Computed values

ZrSn2S6, sheet
functional: HSE06@PBE
calculated smallest direct gap: 2.448 eV

InGa₂Al₃As₆ (space group Pm)
functional: DFT (PBEsol)
volume: 23.6 Å³/atom

TiHfCN (space group P4/mmm)
functional: DFT (PBEsol)
formation energy: -1.48 eV/atom

ErNiPb (space group Pnma)
functional: DFT (PBE)
volume: 20.9 Å³/atom

TiVCo₂Si₂ (space group P2₁/m)
functional: DFT (PBEsol)
remark: doubtful: it includes the strain energy of another functional's geometry
formation energy: -0.76 eV/atom

PtNiSi2 (space group P4mm)
functional: DFT (r2SCAN)
lattice constant a: 3.288 Å
lattice constant c: 4.833 Å
density: 9.851 g/cm³
mean distance to the nearest neighbour: 2.346 Å
shortest distance from Ni to its first shell of neighbours: 2.295 Å
longest distance from Ni to its first shell of neighbours: 2.831 Å

NbSi3CGe3 (space group R3m)
functional: DFT (r2SCAN)
volume: 18.3 Å³/atom

ScSbSTe₂, 2D slab
functional: DFT (PBE)
mean distance to the nearest neighbour: 2.822 Å
height between the outermost atoms: 6.799 Å
lattice constant a: 4.109 Å
mean distance from the Sc site to its 3 nearest neighbours: 2.555 Å

CdMg (space group P-6m2)
functional: PW91
density of states within about 0.2 eV of the Fermi level: 0.321 states/eV per atom

LiMg (space group P6̄m2), (101̄0) in-plane biaxial strain of +0.75%
functional: MEAM (force field)
energy relative to the unstrained cell: 0.147 meV/atom
mean in-plane stress, positive in tension: 0.167 GPa

InGaPSb (space group Pmm2), same cell size and shape as InGaAsSb
functional: PET-OMat-S (machine-learned potential)
shear modulus (Hill average): 27.14 GPa
Young's modulus (Hill average): 65.65 GPa

InGa₂N₃ (space group I4̄m2), (001) in-plane biaxial strain of +2%
functional: CHGNet 0.3.0 (machine-learned potential)
energy relative to the unstrained cell: 3.048 meV/atom
mean in-plane stress, positive in tension: 1.844 GPa